{"formula": "ruthenium gallium arsenide Ru2GaAs", "sg": "P21, No. 4", "case": "(100)-oriented surface", "xc": "the study of adsorption in HSE06 (starting from r2SCAN+rVV10's structures)", "ΔE_C* (HSE06) [eV]": 2.88}